With HSE06 hybrid DFT, we obtain for the (11-20) face of trigonal SnGe2SeTe2 in P3m1, No. 156 (t_film = 8.5 Å) a calculated band gap of 1.12 eV.
Calculations on orthorhombic WTi in Cmmm, No. 65 with EAM (force field) yield a volume per atom of 16.8 Å³ per atom.
Calculations on the Pb_Al defect in hexagonal Al3Lu in P6_3/mmc, No. 194 (substituted fraction x = 1/18) with DFT (PBEsol) yield a near-Fermi-level density of states (DOS, window half-width ≈ 0.4 eV) of 0.360 states/eV per atom.
Calculations on tetragonal NiRuTa4 in I422, No. 97 with MACE-MPA-0 (machine-learned potential) yield a lowest optical phonon frequency at Γ (imaginary shown as negative) of 49.62 cm-1.